Computed values

When As on the N site (site 4 of 4) in W4VCN4 (P3m1, trigonal) (1 out of 16) is calculated with r2SCAN meta-GGA, the substitution energy is 3.5 eV. We ran r2SCAN meta-GGA on C on the S site (site 2 of 3) in HfS3 (P21/m, monoclinic) (1 out of 24) (remark: doubtful: it includes the strain energy of another functional's geometry) and found that its substitution energy is 4.0 eV. When Zn on the In site (site 2 of 2) in In2IrBa (R3m, rhombohedral) (1 out of 16) is calculated with r2SCAN meta-GGA, the substitution energy is 0.4 eV. When Ag on the Pd site in Pd2Pt9Sb (P4/mmm, tetragonal) (1 out of 8) is calculated with HSE06 hybrid DFT, the substitution energy is 0.1 eV.